Computed values

compound	space group	case	method	remark	result
HfO2	Pca21	N on O's site next to Ta on Hf's site, charge +1, spin 1/2, on the O site with 3 Hf at a mean 2.10 Å, about C1 symmetry, nucleus: N with 1 Ta at 2.00 Å and 2 Hf at 2.25 to 2.26 Å, part of the defect and with the most spin	HSE06	the electron may be partly the host's own	¹⁴N isotropic hyperfine coupling constant 21.3 MHz; ¹⁴N anisotropic hyperfine constant b (A∥ = a + 2b) 37.1 MHz; quadrupolar coupling constant C<sub>Q</sub> for nitrogen-14 5.61 MHz; nuclear quadrupole coupling asymmetry η 0.07; N↑ − N↓ in the atom's Voronoi cell 0.829 electrons; integrated s spin density inside the atomic PAW sphere 0.018 electrons
intact Si–O bond close to the interface of SiO<sub>2</sub> on Si<sub>0.75</sub>Ge<sub>0.25</sub>(001) strained to the Si lattice	-	0.8 Å into the amorphous SiO2 from interface 1, total charge 0, reaction: Si-O + HF → Si-F + H-O	RPBE + transition-state theory with a kT/h prefactor	one path at one site in one model; not checked against measurements	base-10 logarithm of the zero-point-corrected forward rate in s⁻¹ at 125 °C -7.0; base-10 logarithm of the zero-point-corrected forward rate in s⁻¹ at 400 °C 1.3; log10 of the ZPE-corrected reverse rate constant in s⁻¹ at 125 °C 10.2; log10 of the ZPE-corrected reverse rate constant in s⁻¹ at 400 °C 11.5
gas-phase ligand-exchange TS for TiH<sub>3</sub>I + SiH<sub>4</sub> → TiH<sub>4</sub> + SiH<sub>3</sub>I	-	S = 0 pathway	ωB97X-D3(BJ)	-	Si-I distance (forming bond) 2.62 Å; Mayer bond order of the forming Si-I bond 0.73
gas-phase silylation Ir(acac)3 + SiH4 → Ir(SiH3)(acac)2 + Hacac	-	Hacac: acetylacetone (enol), acac: acetylacetonate	PBE0-D3(BJ)//ωB97X-D3(BJ)	not checked against measurements	Δ<sub>r</sub>H(298 K) -4.0 kJ mol⁻¹
vitreous GeSe<sub>2</sub>	-	reaction Se-Se + HBr → Se-Br + H-Se of one molecule with one Se-Se bond, at one 2.34 Å bond picked for a low transition state and for a low product, with the attacked Se bonded to 1 Se and 1 Ge, and the leaving Se to 1 Se and 1 Ge at an angle of 101° to the bond, at the transition state	r2SCAN+rVV10	a learned potential made the glass; other bonds change too; the highest of 2 saddles	Bader charge on the attacked Se atom 0.12 e; AIM charge on the departing selenium atom -0.44 e; Bader charge of the bromine from the molecule -0.30 e; net Bader charge on the transferring H 0.04 e
Mo(110)/w-Al<sub>0.67</sub>Sc<sub>0.33</sub>N(0001)/Mo(110) capacitor in short circuit	-	8 cation planes thick, ordered alloy with zigzag chains of the rarer cation, bcc Mo strained to fit the film, abrupt single-domain model, with 1 N removed and 1 O added for each outermost cation at its top interface, polarized toward the top interface, planes counted from the interface that the polarization points away from	r2SCAN+rVV10	not checked against measurements	out-of-plane component of the cation–anion relative polar displacement for cation layer 1 0.53 Å; out-of-plane component of the cation–anion relative polar displacement for cation layer 2 0.49 Å; out-of-plane component of the cation–anion relative polar displacement for cation layer 3 0.50 Å; out-of-plane component of the cation–anion relative polar displacement for cation layer 4 0.50 Å; out-of-plane component of the cation–anion relative polar displacement for cation layer 5 0.50 Å; out-of-plane component of the cation–anion relative polar displacement for cation layer 6 0.49 Å
SiO<sub>2</sub>(101) (α-cristobalite, 4.9 single silanols/nm²)	-	reaction O-H* + O-SiH2(NEt2)* → (O)2SiH2* + HNEt2 (later ligand exchange; following O-H* + SiH2(NEt2)2 → O-SiH2(NEt2)* + HNEt2; the grafted Si is bonded to one O of the surface), in-plane supercell area of 1.63 nm²	HSE06-D3(BJ)//r2SCAN+rVV10	r2SCAN+rVV10 missed its lab check on barriers	activation energy E<sub>a</sub> 0.69 eV; reverse barrier, transition-state energy minus that of an intermediate 0.93 eV
TiSi<sub>2</sub>	Cmcm	Ge hopping between interstitial positions, axes a < c < b	PBEsol on r2SCAN geometries	not checked against measurements	E<sub>m</sub> along [001] 1.37 eV; in-plane migration barrier, (010) plane 1.72 eV; barrier to long-range 3D migration 1.83 eV; dissolution energy of Ge at the rate-limiting saddle point (reference: bulk germanium) 6.02 eV; energy of the true interstitial relative to the lowest-energy configuration, in which it occupies a host site 1.18 eV; migration barrier for purely interstitial diffusion, without occupying a host lattice site 1.05 eV
MoP	P-6m2	cleavage on the (11-20) plane, WC-type structure, cut between atomic planes 1.62 Å apart, with Mo and P outermost on both sides	r2SCAN	-	areal density of broken bonds 22.4 per nm²; elastic stiffness C′_33 (x′_3 along the plane normal) 366 GPa
amorphous In-Ga-Zn-O (In:Ga:Zn = 1:3:6)	-	O atom (bonded to 1 Ga and 3 Zn; 2.88 Å from the defect) at an O vacancy (charge +2; the missing O was bonded to 1 Ga and 3 Zn; nearest metals Zn at 2.3 Å, Zn at 2.5 Å, Zn at 2.6 Å, Ga at 2.8 Å and Zn at 3.2 Å)	LAK on r2SCAN geometries	such values missed their lab check; a learned potential made the glass; includes a lasting rearrangement of the glass	C_Q (e²qQ/h) of ¹⁷O -1.00 MHz
O vacancy near the interface of an amorphous SiO<sub>2</sub> layer on a MoS<sub>2</sub> monolayer	-	4.5 Å into the amorphous SiO2 from interface 1, total charge +1, reaction: Si-H-Si → Si-Si + H on a nearby anion	HSE06+D3(BJ) + transition-state theory with a kT/h prefactor	one path at one site in one model; the products have a lower arrangement; not checked against measurements	log10 of the ZPE-corrected reverse rate constant in s⁻¹ at 125 °C -5.7; log10 of the ZPE-corrected reverse rate constant in s⁻¹ at 400 °C 2.1
zinc blende AlAs	F-43m	Ti hopping between interstitial positions, path: the lowest for long-range travel, charge +1	PBEsol	not checked against measurements	migration barrier 1.90 eV; volume of migration, defined as +∂E<sub>m</sub>/∂p 12.2 Å3; rate of change of the diffusion barrier with equibiaxial tensile strain in the (001) plane -55 meV/%; minimum strain derivative of the migration barrier over orientations, uniaxial stress along [110] (tensile strain positive) -39 meV/%; upper limit over orientations of the slope of hopping barrier versus tensile strain, uniaxial loading along [110] -14 meV/%
clean (10-10)-oriented GaN surface	-	Ta atom (bonded to 5 Cl, and to 2 N of the surface) of intact adsorbed TaCl5, surface coverage 1.01 nm⁻²	r2SCAN on r2SCAN+rVV10 geometries	partly dissociated, with a bond stretched by over 18%	ground-state q<sub>Bader</sub>(Ta) 2.48 e
reaction 11/5 Ti5Si3(s) + SiH2I2(g) → 19/10 Ti5Si4(s) + TiH2(s) + 1/2 TiI4(g)	-	-	r2SCAN+rVV10//rev-vdW-DF2	this method missed its lab check, putting depositions too far uphill	reaction energy (electronic) -2.76 eV; reaction free energy at 200 °C with each gas at 1 bar -2.14 eV; reaction free energy at 300 °C with each gas at 1 bar -2.02 eV; reaction free energy at 400 °C with each gas at 1 bar -1.90 eV
C on O's site with added H near the interface of amorphous Al2O3 on β-Ga2O3(-201)	-	0.8 Å from interface 1 on the β-Ga<sub>2</sub>O<sub>3</sub> side	TASK	one site in one model; a metastable level in HSE06; the passivant doesn't stay bonded at the defect; includes a wider rearrangement of the stack; the same calculation in HSE06 missed its lab check	thermodynamic transition level ε(+4/+3) relative to the β-Ga<sub>2</sub>O<sub>3</sub> VBM 1.40 eV; thermodynamic transition level ε(+3/+2) relative to the β-Ga<sub>2</sub>O<sub>3</sub> VBM 2.96 eV
interstitial H near the interface of amorphous Al2O3 on SnO(001)	-	0.2 Å into the SnO layer from interface 1, coordination 1 O (q = +1) and 1 Sn (q = -1)	TASK	one site in one model; the same calculation in HSE06 missed its lab check	effective correlation energy U_eff at charge state 0 -2.04 eV
unsupported (100) nanosheet comprising 6 cationic layers of orthorhombic Pbcn-ZrO<sub>2</sub>	-	Miller indices refer to a 5.0 × 5.6 × 5.2 Å cell, 1 O per 29 Å² cell on each surface replaced by 2 F each	HSE06 on r2SCAN+rVV10 geometries	this method missed its lab check; the Pbcn crystal isn't quite a minimum; the k-mesh can miss a band edge	ionisation potential from the bulk valence band maximum averaged over the two faces 9.86 eV
amorphous form of ZrF<sub>4</sub>	-	reaction Zr* + 4 F* + 3 Zn(C2H5)2(g) → Zr vacancy + ZrF(C2H5)3(g) + 3 ZnF(C2H5)(g) at a top Zr atom (originally bonded to 6 F), surface area of 1.39 nm² per cell	r2SCAN+rVV10	this method missed its lab check on which materials etch; one site of one small amorphous model	ΔE<sub>rxn</sub> per atom removed (overall reaction) 6.62 eV
5-fold site on the ScF<sub>3</sub>(100) surface	-	reaction Sc* + 3 F* + iPrOH(g) → Sc vacancy + ScF2(OiPr)(g) + HF(g) at a top Sc atom (originally bonded to 5 F), surface area of 1.62 nm² per cell	ωB97M-V//r2SCAN+rVV10	r2SCAN+rVV10 missed its lab check on which materials etch; includes a rearrangement of the surface; the vacancy's form may be peculiar to r2SCAN+rVV10	ΔE<sub>rxn</sub> per atom removed (overall reaction) 5.93 eV
VN	P-6m2	Cl hopping between interstitial positions, kick-out configuration with Cl in place of N at the energy minimum, transport along the fastest axis [001]	PBEsol + harmonic transition-state theory on rescaled r2SCAN geometries and vibrations	not checked against measurements; the lowest interstitial has a host atom off its site, which may take a high barrier to reach; in the undisturbed crystal it would dissolve less, bind to vacancies much more strongly and perhaps move faster; the small cell strains the interstitial, raising its energy; the small cell strains the saddle, raising its energy; one saddle of the network is mostly a move of host atoms, with an assumed prefactor; a lower path may have been missed; most of the impurity would be trapped at vacancies, so a measured diffusivity would be lower	log10 diffusivity (m²/s, T = 100 °C) -74.2; log10 diffusivity (m²/s, T = 400 °C) -44.0; log10 diffusivity (m²/s, T = 800 °C) -30.0; activation energy for diffusion from the Arrhenius slope at 400 °C 5.03 eV; log10 of the diffusion pre-exponential factor D<sub>0</sub> (m²/s) at 400 °C -6.4
the gas-phase abstraction Ir(Me-amd)(CO)2 + O → Ir(CH3NC(CH3)NCH2)(CO)2 + OH	-	Me-amd: N,N'-dimethylacetamidinate	transition-state theory with Eckart tunneling on r2SCAN-D4//ωB97X-D3(BJ)	not checked against measurements; in ωB97M-V at 300 °C it's limited by collisions, so only an upper bound; overstated, as the saddle lies below the reactants; the pair may be trapped as a complex	log₁₀[k<sub>∞</sub>(100 °C)/(cm³ molec⁻¹ s⁻¹)] -9.2; log₁₀[k<sub>∞</sub>(200 °C)/(cm³ molec⁻¹ s⁻¹)] -9.2; log₁₀[k<sub>∞</sub>(300 °C)/(cm³ molec⁻¹ s⁻¹)] -9.2; log₁₀[k<sub>∞</sub>(400 °C)/(cm³ molec⁻¹ s⁻¹)] -9.1
amorphous In-Ga-Zn-O (In:Ga:Zn = 10:1:1)	-	O atom (bonded to 4 In; 2.99 Å from the defect) at an O vacancy holding one H (charge -1; as H on metal; the missing O was bonded to 2 In and 1 Ga; nearest metals In at 1.6 Å, In at 2.1 Å, Ga at 2.4 Å, Zn at 3.6 Å and In at 3.9 Å)	HSE06 on r2SCAN geometries	such values missed their lab check; a learned potential made the glass; it may ionize in a larger cell; metals trap two of the electrons, and in HSE06 such forms are almost never as stable as charge +1	C_Q (e²qQ/h) of ¹⁷O -3.36 MHz
SiH<sub>3</sub>SiH<sub>2</sub>SiH<sub>2</sub> adsorbate on Ni/Si-terminated NiSi(111) with a preadsorbed dmap density of 1.9 nm⁻²	-	1.54 nm² cell, dmap: 1-dimethylamino-2-propoxide	rev-vdW-DF2	the layer has a lower arrangement that the search missed	net adsorbate charge (Bader partitioning of the electron density) -0.14 e; ΔWF on adsorption 1.07 eV; highest unscaled harmonic adsorbate frequency ω<sub>max</sub> 2143 cm-1
elementary step PH<sub>2</sub>* → PH* + H* on the Al/Cu-terminated θ-CuAl<sub>2</sub>(101) surface	-	-	r2SCAN+rVV10//rev-vdW-DF2	not checked against measurements	ΔE of reaction with adsorbates at infinite separation -0.28 eV
ZrSiO<sub>4</sub>	I4<sub>1</sub>/amd	B incorporated on the O sublattice	DD-RSH-CAM	-	nearest-neighbor B-O distance (charge state +1) 1.57 Å; off-centre displacement of the B atom at charge +1 1.30 Å; nearest-neighbor B-Si distance (charge state -1) 1.86 Å; off-centre displacement of the B atom at charge -1 0.15 Å; nearest-neighbor B-Si distance (charge state -2) 1.83 Å; off-centre displacement of the B atom at charge -2 0.11 Å
dissociation of adsorbed HI into adsorbed H and I on Ru(0001) with 2.9 preadsorbed CH<sub>2</sub>CHCH<sub>2</sub> per nm²	-	in-plane cell area 1.02 nm²	optB88-vdW//rev-vdW-DF2	the same calculation in rev-vdW-DF2 missed its lab check on clean surfaces' barriers; any barrier to entering the layer is left out	E<sub>TS</sub> relative to the gas-phase reactant -0.65 eV
wurtzite-phase Al<sub>0.67</sub>Sc<sub>0.33</sub>N (0001) layer between two grounded Ti-terminated TiN (111) contacts	-	8 cation planes thick, ordered alloy with zigzag chains of the rarer cation, rock-salt TiN strained to fit the film, single domain, with 1/3 O added for each outermost cation at its top interface, polarized away from the top interface	LDA on r2SCAN+rVV10 geometries	the same calculation in HSE06 missed its lab check; the electrode is strained by up to 5.6%; an interface reacted; sensitive to spin; carriers spilled into the film in r2SCAN+rVV10, so barriers and fields reflect a pinned band edge, not the interface	n-type SBH (polarization away from the interface) -0.33 eV; conduction-band offset from the electrode Fermi level (P toward the interface) 1.51 eV; p-type Schottky barrier with polarisation pointing away from the interface 3.24 eV; hole injection barrier at the electrode to which the polarization points 1.40 eV
rearranged form of amorphous InGaZnO4 with OH, then modified (OH replaced by Br: 6.9 per nm²)	-	recoil ejection of ZnBr from the surface, kick along the outward normal to the group ZnBr as a whole with ligands that it shared with its neighbours, which has 2 Zn-O, 1 Zn-Br, 1 Br-In and 1 Br-Zn bonds to the surface and whose Zn lies 1.66 Å below the highest atom, 1.16 nm² cell at 0 K, one trajectory after a recoil of 4.775 eV, the departing fragment being the kicked atoms with any ligands that hung on them, less any that have broken away	r2SCAN molecular dynamics	may be off, as the trajectory didn't conserve energy well; a learned potential made the glass	rise of the departing fragment at a time of 23.04 fs 0.56 Å; rise of the departing fragment at a time of 44.04 fs 1.00 Å; rise of the departing fragment at a time of 74.04 fs 1.54 Å; rise of the departing fragment at a time of 104.04 fs 2.01 Å; rise of the departing fragment at a time of 140.04 fs 2.51 Å; rise of the departing fragment at a time of 179.04 fs 3.04 Å
interstitial Mo in amorphous CaMgSi<sub>2</sub>O<sub>6</sub>	-	charge state +4, averaged over the lowest-energy site in each cell	r2SCAN	this method missed its lab check; a learned potential made the glass	distance from Mo to its nearest neighbor 1.95 Å
TiO<sub>2</sub>	P4<sub>2</sub>/mnm	rutile-type structure, shear on (001) along [010], other stresses relaxed	r2SCAN	not checked against measurements; approximate; only a few wavevectors were tested	ideal strength (true stress, limited by phonon instability) 2.97 GPa; engineering shear strain at which the crystal first becomes unstable 2.3 %
Zr_Ru in a-Ru<sub>50</sub>Ti<sub>50</sub>	-	unweighted average over sites	RPBE on r2SCAN geometries	not checked against measurements; a learned potential made the glass; only 2 sites gave a value; sites were chosen for an easy hop of the host's atom	defect-pair binding energy with a neighbouring V_Ru (positive: attractive, negative: repulsive) -0.12 eV
amorphous oxide of In and Ga in the atomic ratio 1:5	-	O atom (bonded to 1 In and 2 Ga; 2.84 Å from the defect) at interstitial H (charge -1; as H on metal; nearest metals Ga at 1.6 Å, In at 2.0 Å, In at 3.3 Å, Ga at 3.4 Å and Ga at 3.5 Å)	HSE06 on r2SCAN geometries	such values missed their lab check; a learned potential made the glass; usually not the lowest form at this charge	C_Q (e²qQ/h) of ¹⁷O 5.43 MHz